Simulation summary

formula	symmetry	theory	bulk modulus B [GPa]
Al4InGaN6	Cm	PET-MAD-S 1.6 (machine-learned potential)	189